Computed values

We ran LDA on tetragonal RbK3Cl8F4 in I4/mmm (remark: doubtful: it includes the strain energy of another functional's geometry) and found that its excess enthalpy over a mechanical mixture of P4/mmm RbCl2F and P4/mmm KCl2F is -0.449 meV atom⁻¹.
When tetragonal Rb3KCl8F4 in I4/mmm is calculated with PBEsol, the excess enthalpy over a mechanical mixture of P4/mmm RbCl2F and P4/mmm KCl2F is 1.032 meV atom⁻¹.